Calculated properties

r2SCAN+U run on Cs1 F12 K2 V3 (No. 2) finished: mean Bader effective charge Q_B of Cs = 0.93 e, mean Bader effective charge Q_B of K = 0.93 e, mean Bader effective charge Q_B of V = 2.13 e, mean Bader effective charge Q_B of F = -0.76 e
r2SCAN+U+rVV10 run on Cl4 Co1 Cs1 Tl1 (No. 11) finished: mean Bader effective charge Q_B of Cs = 0.88 e, mean Bader effective charge Q_B of Tl = 0.75 e, mean Bader effective charge Q_B of Co = 1.19 e, mean Bader effective charge Q_B of Cl = -0.71 e
r2SCAN+rVV10 run on Hf2TeS6 (C2/m) finished: mean Bader effective charge Q_B of Hf = 2.24 e, mean Bader effective charge Q_B of Te = 1.32 e, mean Bader effective charge Q_B of S = -0.97 e
r²SCAN run on C2 Mn3 (No. 167) finished: mean Bader effective charge Q_B of Mn = 0.94 e, mean Bader effective charge Q_B of C = -1.41 e
r2SCAN+rVV10 run on C₁₀H₈CaF₄O₆ (No. 15) finished: mean Bader effective charge Q_B of Ca = 1.67 e, mean Bader effective charge Q_B of H = 0.18 e, mean Bader effective charge Q_B of C = 0.71 e, mean Bader effective charge Q_B of O = -1.26 e, mean Bader effective charge Q_B of F = -0.67 e
r2SCAN+U run on Cu2CrO4 (I41/amd) finished: mean Bader effective charge Q_B of Cu = 1.21 e, mean Bader effective charge Q_B of Cr = 2.03 e, mean Bader effective charge Q_B of O = -1.11 e
r²SCAN run on CaCu6As4 (I4/mmm) finished: mean Bader effective charge Q_B of Ca = 1.43 e, mean Bader effective charge Q_B of Cu = 0.22 e, mean Bader effective charge Q_B of As = -0.69 e
r2SCAN+rVV10 run on Mo3 S6 Se2 W1 (No. 156) finished: mean Bader effective charge Q_B of W = 1.47 e, mean Bader effective charge Q_B of Mo = 1.22 e, mean Bader effective charge Q_B of Se = -0.50 e, mean Bader effective charge Q_B of S = -0.69 e
r²SCAN run on Ti4V2Al3N3 (C2/c) finished: mean Bader effective charge Q_B of Ti = 1.38 e, mean Bader effective charge Q_B of V = 0.90 e, mean Bader effective charge Q_B of Al = -0.63 e, mean Bader effective charge Q_B of N = -1.81 e
r²SCAN run on Au1 Ir1 S3 Sn1 (No. 63) finished: mean Bader effective charge Q_B of Au = -0.19 e, mean Bader effective charge Q_B of Sn = 1.26 e, mean Bader effective charge Q_B of Ir = 0.64 e, mean Bader effective charge Q_B of S = -0.57 e
r2SCAN+rVV10 run on Rb2PbSnBi2 (P3m1) finished: mean Bader effective charge Q_B of Rb = 0.72 e, mean Bader effective charge Q_B of Pb = -0.13 e, mean Bader effective charge Q_B of Sn = -0.09 e, mean Bader effective charge Q_B of Bi = -0.61 e
r²SCAN run on Bi1 Ca1 F1 O2 (No. 11) finished: mean Bader effective charge Q_B of Ca = 1.65 e, mean Bader effective charge Q_B of Bi = 1.80 e, mean Bader effective charge Q_B of O = -1.29 e, mean Bader effective charge Q_B of F = -0.87 e
r²SCAN run on Au2 Cu3 Pt2 (No. 12) finished: mean Bader effective charge Q_B of Pt = -0.33 e, mean Bader effective charge Q_B of Cu = 0.34 e, mean Bader effective charge Q_B of Au = -0.18 e
r²SCAN run on Fe1 Ni1 Rh1 V1 (No. 47) finished: mean Bader effective charge Q_B of V = 1.11 e, mean Bader effective charge Q_B of Fe = 0.22 e, mean Bader effective charge Q_B of Ni = -0.40 e, mean Bader effective charge Q_B of Rh = -0.92 e
r²SCAN run on Pt1 Yb1 Zn1 (No. 62) finished: mean Bader effective charge Q_B of Yb = 1.43 e, mean Bader effective charge Q_B of Pt = -1.59 e, mean Bader effective charge Q_B of Zn = 0.16 e
r2SCAN+rVV10 run on As2 Na3 Ra1 (No. 71) finished: mean Bader effective charge Q_B of Na = 0.78 e, mean Bader effective charge Q_B of Ra = 1.26 e, mean Bader effective charge Q_B of As = -1.80 e